- Ba$_{3}$Lu$_{4}$O$_{9}$ in R32: SevenNet-0 (machine-learned potential) E$_{f}$ -3.3 eV atom⁻¹